Computed values

r2SCAN meta-GGA run on CdMn4Se8 (F-43m), temperature: 300 (remark: without scattering by electrons or spins; metallic, and in good metals electrons carry most of the heat; the lattice part leaves out scattering by electrons, so may be too high) finished: lattice contribution to the thermal conductivity at 300 K, maximized over direction (Boltzmann equation, r2SCAN functional) = 2.63 W m-1 K-1, isotopically pure average lattice thermal conductivity at 300 K (r2SCAN, BTE) = 2.65 W m-1 K-1, lattice thermal conductivity along the a axis at 300 K from the Boltzmann transport equation with r2SCAN = 2.63 W m-1 K-1, component of the lattice thermal conductivity tensor along b at 300 K (DFT-r2SCAN, BTE) = 2.63 W m-1 K-1, c-axis κ_lat at 300 K from first-principles Boltzmann transport (r²SCAN) = 2.63 W m-1 K-1